Compound & Symmetry & System & Theory & Remark & Average electron effective mass [m_e] \\
\hline
TlIF₆ & R-3m, #166 & - & HSE06 hybrid DFT & - & 1.21 \\
Ba₃GeS₄ & P4/mmm, #123 & - & r2SCAN meta-GGA & - & 0.28 \\
Sc₂Se₃ & Fddd, #70 & uniaxial [001] strain of +3% & r2SCAN meta-GGA & doubtful & 0.46 \\
HgMgGe₂P₄ & I-4, #82 & uniaxial [001] strain of +2.4% & WC & - & 0.09 \\